Q: What does mTASK give for ordered In0.6Al0.4P0.2Sb0.8 [C2, No. 5] (+3% biaxial strain in the (001) plane)?
A: The calculated lowest direct band-gap energy E_dir is 1.175 eV.

Q: What does r²SCAN give for Na2MoOCl5 [I4mm, No. 107] (remark: doubtful)?
A: The electron band mass is 1.92 m_0.